{"formula": "GaCCl6F", "sg": "P-1, no. 2", "case": "element: F", "xc": "BSE on r²SCAN", "BSE depth of the lowest-energy F K-edge XAS peak below the CBM [eV]": 3.1, "F K-edge linear dichroism [Mb]": 4.35}